Computed values

O-vacancy center near the interface of a nitrided SiO2 gate dielectric on polar-oriented 4H-SiC, in amorphous SiO2, 2.3 Å from interface 2 (nitrided SiO2 on C-face 4H-SiC(000-1)), site bonded to 2 Si | HSE (remark: one site in one model; a metastable level; this method missed its lab check; includes rebonding) | vertical transition level for charge +1 to 0 above the VBM of 4H-SiC: 3.71 eV | Franck-Condon shift in the final state of the +1 → 0 charge transition: 3.07 eV | ΔQ = (Σ mi ΔR_i²)^½ between charge states +1 and 0: 11.0 amu^½ Å